| Formula | Space group | Case | Theory | Remark | Surface energy σ [J/m²] |
|---|---|---|---|---|---|
| (110)-oriented cubic TiMoTc2 surface | Fm-3m | - | r2SCAN | - | 3.0 |
| (310)-oriented tetragonal SrNb2Sb2O9 surface | I4/mmm | - | r2SCAN | perhaps lowered by a distortion | 0.5 |
| SrSmFeO4 | I4mm | (110) surface | r2SCAN | - | 1.0 |
| Bi2SeS2 | R3m | (11-20) surface | r2SCAN+rVV10 | - | 0.6 |
| (010)-oriented orthorhombic PtSnTe surface | Pca21 | - | r2SCAN | - | 0.5 |
| (114)-oriented tetragonal BaMg2Sn2 surface | P4/nmm | - | r2SCAN | perhaps lowered by a distortion | 0.7 |
| (010)-oriented double perovskite NaLa2TaO6 surface | - | - | r2SCAN | - | 1.1 |
| Zr2Ga3 | Fdd2 | (110) surface | r2SCAN+rVV10 | - | 2.0 |
| (10-11)-oriented trigonal CsPbLaF6 surface | P3 | - | r2SCAN | - | 0.4 |
| (001)-oriented tetragonal BaAg2GeS4 surface | I-42m | - | r2SCAN | - | 0.3 |
| (13-41)-oriented rhombohedral CaMg3Bi3 surface | R3c | - | r2SCAN | - | 0.5 |
| (101)-oriented monoclinic Ag2CdSiSe2S2 surface | C2 | - | r2SCAN | - | 0.4 |
| (01-18)-oriented rhombohedral GaSn2Bi surface | R3m | - | r2SCAN+rVV10 | - | 0.7 |
| Na2Cu2HfS4 | C2/m | (11-2) surface | r2SCAN | - | 0.5 |
| (0001)-oriented hexagonal Ti10Sn3Sb3 surface | P-62m | - | r2SCAN+rVV10 | - | 1.4 |
| (001)-oriented tetragonal Sr2NiMoO6 surface | - | - | r2SCAN+U | - | 1.2 |